First-principles data

BiO2 in C2/c
functional: r2SCAN+rVV10
ΔHf: -1.18 eV per atom

Hf3MoN6 in Pna21
functional: r2SCAN meta-GGA
ΔHf: -1.33 eV per atom

La2V5Sb3 in P4mm
functional: r2SCAN+rVV10
ΔHf: -0.36 eV per atom

Ca3Ga3As4 in C2/m
functional: r2SCAN meta-GGA
ΔHf: -0.86 eV per atom

Mg11Ni2Mn7Ge10O40 in R-3m
functional: r2SCAN meta-GGA
ΔHf: -2.22 eV per atom

trigonal Ti4Al2N (titanium aluminum nitride) in #164
functional: SCAN
ΔHf: -0.83 eV per atom

tetragonal TiAu6 intermetallic in #139
functional: r2SCAN meta-GGA
ΔHf: 0.02 eV per atom

triclinic Cr2Mo2Te5 (chromium molybdenum telluride) in #2
functional: r2SCAN+rVV10
ΔHf: -0.35 eV per atom